{"formula": "Ac₃Se₄", "sg": "I4̄3d", "xc": "DFT-r2SCAN", "net magnetization [μ_B/atom]": 0.00}
{"formula": "Ge2WO2F6", "sg": "Pc", "xc": "r2SCAN+rVV10", "D_calc [g cm⁻³]": 4.96, "energy relative to the most stable decomposition products [meV per atom]": 20, "cohesive energy [eV per atom]": 4.90}
{"formula": "AlSrBO₄", "sg": "I4̄", "xc": "HSEsol", "theoretical E_gap [eV]": 6.38}
{"formula": "Nb₂₄As₁₇S₁₀(001) surface", "sg": "Cm", "xc": "DFT-r2SCAN", "surface energy γ [J/m^2]": 0.21}
{"formula": "Ti₅ZrN₆", "sg": "C2/m", "xc": "DFT-r2SCAN", "bulk elastic modulus [GPa]": 284}
{"formula": "Re₃WZr₂(101̄7) surface", "sg": "R3̄m", "xc": "DFT-r2SCAN", "surface energy γ [J/m^2]": 3.01}
{"formula": "NbInK₂O₅", "sg": "Ima2", "xc": "DFT-r2SCAN", "G-modulus [GPa]": 17, "Young's modulus [GPa]": 46}
{"formula": "ordered Hg₀.₂Cd₀.₈Te", "sg": "R3m", "case": "Hᵢ", "xc": "a hydrogen-like model (on r2SCAN+rVV10's band mass)", "remark": "a hydrogen-like estimate", "deepest defect transition level, from the nearer of the VBM and CBM [eV]": 0.01, "donor ionization energy [eV]": 0.01}
{"formula": "IrCsAs₂Se₆(010) surface", "sg": "C2/m", "case": "against: InP", "xc": "r2SCAN+rVV10", "semilocal ionization energy [eV]": 5.24, "semilocal EA [eV]": 4.72}
{"formula": "MoAlZnO₄", "sg": "P4̄m2", "xc": "DFT-r2SCAN", "average volume per atom [Å³ per atom]": 10.2}
{"formula": "Re₃Si₄Te₃", "sg": "Im3̄m", "xc": "r2SCAN+rVV10", "D_calc [g cm⁻³]": 9.66, "energy relative to the most stable decomposition products [meV per atom]": 371, "cohesive energy [eV per atom]": 5.02}
{"formula": "TaCu₅La₂Ba₄O₁₄(100) surface", "sg": "P4/mbm", "xc": "DFT-r2SCAN", "surface energy γ [J/m^2]": 1.14}
{"formula": "Ir₂OsTi₂Ge₂", "sg": "I4̄2d", "xc": "DFT-r2SCAN", "D_calc [g cm⁻³]": 12.56, "energy relative to the most stable decomposition products [meV per atom]": 19, "cohesive energy [eV per atom]": 6.34}
{"formula": "Mo₂N₃(101̄3) surface", "sg": "P6₃/mcm", "xc": "DFT-r2SCAN", "surface energy γ [J/m^2]": 1.83}
{"formula": "BeMg₁₅O₁₆", "sg": "Cm", "xc": "r2SCAN0", "average volume per atom [Å³ per atom]": 9.0}
{"formula": "Al₄Zn₇Cu₆Se₈S₈", "sg": "P1", "xc": "DFT-r2SCAN", "D_calc [g cm⁻³]": 4.60, "energy relative to the most stable decomposition products [meV per atom]": 58, "cohesive energy [eV per atom]": 3.57}